{"compound": "Co2Si (cobalt silicide)", "space_group": "Pnma", "system": "(010) surface, 5.6 Å thick film", "method": "SevenNet-0 (machine-learned potential)", "surface energy [J/m²]": 2.0}
{"compound": "wurtzite-derived GeMgN2(100)", "system": "11.0 Å thick film", "method": "PBEsol", "surface energy [J/m²]": 1.8}
{"compound": "As2PTa3(010)", "space_group": "Imm2", "system": "15.2 Å thick film", "method": "PBEsol", "surface energy [J/m²]": 2.8}
{"compound": "rutile CrO2(001)", "space_group": "P42/mnm", "system": "5.8 Å thick film", "method": "PBEsol", "surface energy [J/m²]": 1.4}
{"compound": "PtNiGe2 (platinum nickel germanide)", "space_group": "Pmc21", "system": "(010) surface, 6.0 Å thick film", "method": "MACE-MPA-0 (machine-learned potential)", "surface energy [J/m²]": 1.3}
{"compound": "wurtzite ZnSe", "space_group": "P63mc", "system": "(10-10) surface, 10.3 Å film", "observed": "ZnSe (F-43m): surface energy = 0.6 J/m² ((110) face, fracture energy, fracture experiments)", "method": "PBE", "remark": "doubtful: it includes the strain energy of another functional's geometry", "surface energy [J/m²]": 0.3}
{"compound": "Ca4Sb2Se(11-20)", "space_group": "P-6m2", "system": "5.0 Å thick film", "method": "PBE", "remark": "doubtful: it includes the strain energy of another functional's geometry", "surface energy [J/m²]": 0.5}
{"compound": "cubic AsB(110)", "space_group": "F-43m", "system": "15.3 Å thick film", "method": "LDA", "remark": "doubtful: it includes the strain energy of another functional's geometry", "surface energy [J/m²]": 1.8}
{"compound": "ZnSnO3 (zinc tin oxide)", "space_group": "C2/m", "system": "(001) surface, 17.7 Å thick film", "method": "PBEsol", "surface energy [J/m²]": 0.7}
{"compound": "Zn5Se2Te3", "space_group": "R3m", "system": "(11-20) surface, 8.4 Å film", "method": "Stillinger-Weber (force field)", "surface energy [J/m²]": 0.8}
{"compound": "ordered TiSi0.5Ge0.5(010)", "space_group": "C2/m", "system": "5.5 Å thick film", "method": "r2SCAN", "surface energy [J/m²]": 1.7}
{"compound": "CIn2O(11-20)", "space_group": "R3m", "system": "7.4 Å thick film", "method": "MACE-MPA-0 (machine-learned potential)", "surface energy [J/m²]": 0.9}
{"compound": "ordered Mg0.2Cd0.8Se(100)", "space_group": "I-4m2", "system": "8.6 Å thick film", "method": "MACE-MPA-0 (machine-learned potential)", "surface energy [J/m²]": 0.3}
{"compound": "monoclinic Cu2GeS3(010)", "system": "11.2 Å thick film", "method": "PBEsol", "surface energy [J/m²]": 0.5}
{"compound": "MnS2 (manganese sulfide)", "space_group": "Pa-3", "system": "(001) surface, 5.4 Å thick film", "method": "PBEsol", "surface energy [J/m²]": 1.0}
{"compound": "vacancy-ordered double perovskite Cl6Cs2Pb(110)", "space_group": "Fm-3m", "system": "15.3 Å thick film", "method": "PW91", "remark": "doubtful: it includes the strain energy of another functional's geometry", "surface energy [J/m²]": 0.1}
{"compound": "ordered NiGe0.5Si0.5(010)", "space_group": "Pmc21", "system": "17.2 Å thick film", "method": "MACE-MPA-0 (machine-learned potential)", "surface energy [J/m²]": 1.9}
{"compound": "TiTaS2 (titanium tantalum sulfide)", "space_group": "Imm2", "system": "(100) surface, 8.2 Å thick film", "method": "PBEsol", "remark": "doubtful: it includes the strain energy of another functional's geometry", "surface energy [J/m²]": 1.8}
{"compound": "β-I2Pt(001)", "system": "13.4 Å thick film", "method": "LDA", "remark": "doubtful: it includes the strain energy of another functional's geometry", "surface energy [J/m²]": 0.6}
{"compound": "GeSe2O6", "space_group": "P21/c", "system": "(010) surface, 7.0 Å film", "method": "PBE", "surface energy [J/m²]": 0.5}
{"compound": "MnP-type GeNi(010)", "system": "5.1 Å thick film", "method": "PW91", "remark": "doubtful: it includes the strain energy of another functional's geometry", "surface energy [J/m²]": 1.4}
{"compound": "NbAs2 (niobium arsenide)", "space_group": "C2/m", "system": "(110) surface, 12.4 Å thick film", "method": "PET-OMAD-S+D3(BJ) (machine-learned potential)", "surface energy [J/m²]": 2.1}
{"compound": "Cu2InGaO4", "space_group": "P-3m1", "system": "(11-20) surface, 7.8 Å film", "method": "PBEsol", "surface energy [J/m²]": 0.9}
{"compound": "ordered YSc0.5In0.5N2(010)", "space_group": "C2/m", "system": "8.4 Å thick film", "method": "PBE", "remark": "doubtful: it includes the strain energy of another functional's geometry", "surface energy [J/m²]": 2.2}